SiC2N4 (Pn-3m, No. 224) by vdW-DF2 -> electron effective mass m* 0.82 mₑ
PdTl2Br4Cl2 (I4/mmm, No. 139) by TPSSh -> calculated minimum direct band gap 1.162 eV
MgCd2Sn2Se5 (R3m, No. 160), R3m ordering, 30% unlike pairs by DFT (PBEsol) -> V/N 23.5 Å^3/atom
Ti3Sn (Cmcm, No. 63), -4.5% equibiaxial strain in (001), other strain components zero by r2SCAN meta-GGA -> mean nearest-neighbor separation 2.693 Å, shortest Ti–X distance (X in the first shell) 2.645 Å, maximum first-shell Ti–neighbour separation r_max 2.918 Å
PdAl2 (Fm-3m), at 4 GPa by MS-B86bl -> density of states within about 0.2 eV of the Fermi energy 0.372 states/eV per atom, Fermi-surface average of v_F 10.87 10⁵ m/s
MnCoPd2Ni2 (P2/m, No. 10), uniaxial [010] strain of -0.75% by HSE06 hybrid DFT (remark: doubtful) -> V/N 13.6 Å^3/atom
Fe2PtNiN (P4/mmm, No. 123), pressurized to 10 GPa by rVV10 -> total magnetic moment per atom 1.20 μB per atom
Ba2CaB2O6 (R-3m, No. 166) by HSE06@PBE -> calculated band gap E_g 6.03 eV
HfPtS3Te (P3m1), +4.5% uniaxial strain along [0001] by r2SCAN+rVV10 (remark: doubtful) -> reciprocal of the direction-averaged inverse hole effective mass 2.988 mₑ
C3S2 (Cmce, No. 64), +1.5% shear, axes [100] and [010] by r2SCAN+D3(BJ) -> strain energy 0.047 meV per atom, shear stress τ 0.046 GPa
LaCuPb (P63mc, No. 186), +0.75% (10-10) biaxial strain by HSE06 hybrid DFT -> V/N 25.8 Å^3/atom
Ca2MgSi2S7 (P-421m, No. 113) by r2SCAN meta-GGA -> mass density 2.267 g/cm³, mean nearest-neighbor separation 2.246 Å, a-axis lattice constant 9.601 Å, lattice parameter c 6.119 Å, average first-shell bond length around the S site 2.124 Å
MgLu3Rh3Cu2 (Amm2, No. 38), +1.6% (001) biaxial strain by r2SCAN meta-GGA -> a-axis lattice constant 3.986 Å, lattice constant b 12.02 Å, lattice parameter c 6.819 Å, mass density 10.02 g/cm³, mean nearest-neighbor separation 2.666 Å, shortest Rh–X distance (X in the first shell) 2.579 Å
MnFe2PtNi2 (P4mm, No. 99) by r2SCAN meta-GGA (remark: doubtful) -> ΔE_f -0.22 eV/atom
Nb8Ni3Pt (C2/m, No. 12) by r2SCAN meta-GGA -> calculated band gap E_g 0.00 eV
AlB4NP4 (R3m, No. 160), pressurized to 5 GPa by SG4 -> density of states within about 0.2 eV of the Fermi energy 0.242 states/eV per atom
HfTi2PdNi3P4 (Pm), at 6 GPa by SCAN -> density of states within about 0.4 eV of the Fermi energy 0.322 states/eV per atom
Ag3Pd2Sn (C2, No. 5), pressurized to 2.5 GPa by HSE06 hybrid DFT -> V/N 16.9 Å^3/atom
SnGeSi3 (C2/m, No. 12) by MACE-MPA-0 (machine-learned potential) -> B_0 72 GPa
TaMoRh2 (P4/mmm, No. 123), pressurized to 5 GPa by DFT (PBEsol) -> density of states within about 0.4 eV of the Fermi energy 0.694 states/eV per atom
Ir8Fe (I4/mmm) by PET-OMat-S (machine-learned potential) -> B_0 258 GPa
Nb2TaVGe4Sb4 (I4mm, No. 107) by r2SCAN meta-GGA -> calculated band gap E_g 0.00 eV
Co4ZnIn3 (P4/mmm, No. 123) by HISS -> B_0 168 GPa
MgCePd2P2 (P-3m1) by PET-OMat-S (machine-learned potential) -> elastic stiffness constant C44 33.33 GPa, VRH Poisson's ratio 0.318, speed of sound (longitudinal, polycrystalline) 4.630 km s⁻¹, polycrystalline transverse sound velocity 2.392 km s⁻¹, Debye temperature from elastic constants 305.6 K
TiBi (P213, No. 198), at the lattice parameters of ZrBi by HSE12 -> calculated band gap E_g 0.00 eV
CsErS2 (P63/mmc, No. 194) by HSE06 hybrid DFT (remark: not the ground state) -> calculated band gap E_g 0.00 eV
Hf3ZrN4O2 (Amm2, No. 38) by r2SCAN meta-GGA -> V/N 17.3 Å^3/atom
Mg4IrAuIn2 (P-6m2, No. 187) by r2SCAN meta-GGA -> elastic stiffness constant C33 120.9 GPa, elastic stiffness constant C44 30.83 GPa, VRH Poisson's ratio 0.326, speed of sound (longitudinal, polycrystalline) 4.107 km s⁻¹, polycrystalline transverse sound velocity 2.089 km s⁻¹, Debye temperature from elastic constants 256.7 K
HgSbAs (P3m1, No. 156) by HSE12s -> calculated band gap E_g 0.00 eV
Hf2MnRh (P4/mmm) by HSE06 hybrid DFT -> density of states within about 0.2 eV of the Fermi energy 0.194 states/eV per atom
Pb2S3 (R-3, No. 148) by rev-vdW-DF2 -> calculated band gap E_g 0.00 eV
In2S3 (R-3c), +0.75% uniaxial strain along [0001] by HSE06 hybrid DFT -> strain averaged over the two transverse directions -0.194 %